Computed values

formula & symmetry & functional & result \\
\hline
Zr$_{3}$Ir$_{2}$In$_{3}$ & No. 189 & r2SCAN & 5p-projected electron count per In site in the occupied bands 2.3; barycentre of the filled part of the In 5p band referenced to the Fermi energy -3.06 eV \\
SrMg$_{5}$Pd$_{2}$ & No. 71 & r2SCAN & 4d-projected electron count per Pd site in the occupied bands 9.7; barycentre of the filled part of the Pd 4d band referenced to the Fermi energy -3.23 eV \\
LiGeSbTe$_{3}$ & No. 156 & r2SCAN+rVV10 & 4s-projected electron count per Ge site in the occupied bands 1.9; DOS-weighted average of E − E$_{VBM}$ over occupied Ge 4s states -7.32 eV; 4p-projected electron count per Ge site in the occupied bands 2.1; 5s-projected electron count per Sb site in the occupied bands 1.9; DOS-weighted average of E − E$_{VBM}$ over occupied Sb 5s states -8.87 eV; 5p-projected electron count per Sb site in the occupied bands 2.7 \\
LaRh$_{2}$As$_{2}$ & No. 139 & r2SCAN & 5d-projected electron count per La site in the occupied bands 2.2; barycentre of the filled part of the La 5d band referenced to the Fermi energy -2.80 eV; 4f-projected electron count per La site in the occupied bands 0.2; barycentre of the filled part of the La 4f band referenced to the Fermi energy -1.89 eV; 4d-projected electron count per Rh site in the occupied bands 8.2; barycentre of the filled part of the Rh 4d band referenced to the Fermi energy -3.22 eV \\